First-principles data

With r2SCAN, we obtain for monoclinic TaFe<sub>2</sub>Ru<sub>9</sub>Ga<sub>2</sub>Al<sub>4</sub>(001) (space group C2/m, monoclinic) an E<sub>vac</sub> − E<sub>F</sub> of 4.62 eV.
With r2SCAN, we obtain for tetragonal Mg<sub>2</sub>HfIr<sub>2</sub>Cu(103) (space group P4/mmm, tetragonal) an E<sub>vac</sub> − E<sub>F</sub> of 4.17 eV.
Experimentally, InP (zincblende, F-43m) has a work function of 4.65 eV. With r2SCAN, we obtain for rock salt InP(210) an E<sub>vac</sub> − E<sub>F</sub> of 4.66 eV.
With r2SCAN, we obtain for monoclinic SnMo<sub>5</sub>O<sub>8</sub>(010) (space group P2<sub>1</sub>/c, monoclinic) an E<sub>vac</sub> − E<sub>F</sub> of 5.21 eV.
Calculations on the (001) surface of Hf2Mo2C3 (space group C2/m) with r2SCAN yield an E<sub>vac</sub> − E<sub>F</sub> of 3.98 eV.
Calculations on the (101) surface of HoScNi (space group Pnma) (no spin) with r2SCAN yield an E<sub>vac</sub> − E<sub>F</sub> of 3.14 eV.
Calculations on tetragonal Sr<sub>2</sub>ZnF<sub>2</sub>(103) (space group I4/mmm, tetragonal) with r2SCAN yield an E<sub>vac</sub> − E<sub>F</sub> of 2.56 eV.
With PBEsol, we obtain for tetragonal HfPd<sub>2</sub>Ag<sub>3</sub>(113) (space group P4/mmm, tetragonal) an E<sub>vac</sub> − E<sub>F</sub> of 4.58 eV.